At the HSE06 on r2SCAN geometries level, an O atom (bonded to 1 In and 3 Zn at 1.91 to 2.06 Å) in a-In–Ga–Zn–O with cation ratio In:Ga:Zn = 5:1:6 (quenched sample no. 5, free of defects) (remark: such values missed their lab check; a learned potential made the glass) shows a ¹⁷O quadrupole coupling constant (C_Q) of -2.30 MHz.

At the binary-encounter-Bethe (BEB) theory on G0W0 levels//ωB97X-D3(BJ) level, gaseous SnH3Br (name: bromotrihydridotin) (remark: this method missed its lab check) shows a peak total electron-impact ionisation cross-section of 9.78 Å².

At the ωB97M-V//ωB97X-D3(BJ) level, the gas-phase dissociation Ti(NHMe)(NMe2)3 → Ti(NMe2)3 + NHMe (remark: not checked against measurements) shows a ΔE_diss(0 K) of 3.46 eV.

According to r2SCAN, the bound N–vacancy pair, with the vacancy on the Al site, in Ta2AlC (space group P63/mmc) (3 Al and 2 Ta around the nitrogen atom) (remark: not checked against measurements; a site further from the vacancy may bind it more) has an interstitial N–vacancy binding energy without zero-point correction (positive = attractive) of -0.14 eV and a binding energy E_b between the vacancy and the N interstitial (zero-point vibrations included, positive if binding is favourable) of -0.14 eV.

At the r2SCAN level, an In atom (neighbours O at 2.05, 2.13, 2.15, 2.17 and 2.38 Å; nearest metal Zn at 2.79 Å; 3.98 Å from the defect) at interstitial H (charge +1; as a hydroxyl; nearest metals Zn at 2.4 Å, Zn at 2.5 Å, Zn at 2.5 Å, In at 2.6 Å and In at 2.7 Å) in a-In–Ga–Zn–O with cation ratio In:Ga:Zn = 5:1:3 (remark: not checked against measurements; a learned potential made the glass; the structure isn't a minimum in HSE06; includes a lasting rearrangement of the glass; without the cell's charged background, about 0.2 eV higher per unit of positive charge; with the core hole its sign may differ) shows an initial-state In 1s core-level shift (CLS) from the mean In binding energy in the defect-free film of 0.31 eV and an In 1s binding energy shift in the initial-state approximation, relative to the same atom without the defect of 0.25 eV.

At the rev-vdW-DF2 level, the band of the Pt-O stretch of O bonded to Mo and Pt (mixed with the skeletal bend at Mo bonded to Cl, two O and three Pt; one mode per cell) at the reacting site after the step MoO2Cl2 → MoO2Cl* + Cl* on bare platinum (111) substrate (in-plane cell area of 1.1 nm²) (remark: the product may have lower forms) shows a mean bond length ⟨r⟩ of the stretching bonds of 2.157 angstrom.

According to r2SCAN+rVV10 on r2SCAN geometries, a single Ge impurity atom in glassy SiOₓ with x = 1.5 (q = 0 e, averaged over the simulation cells) (remark: not checked against measurements; the glass is a bond-switching model; an electronic state is unsure) has a diffusion barrier for 10 Å of travel starting at the global-minimum site of 2.41 eV.

At the PBEsol level, As substituting for Si at the coincidence interface of tetragonal MoSi2(110) with TiN(001) (one solute atom per 1.06 nm², matched at 6:12 surface cells, rotated by 1.7°, TiN strained by 2.7% and -3.8%) (remark: the same calculation in r2SCAN missed its lab check; an idealized interface, with no sites tried inside the TiN) shows a change in ideal work of separation per segregant atom, Rice-Wang thermodynamic model, segregant on the TiN fracture surface (negative if embrittling) of 1.58 eV.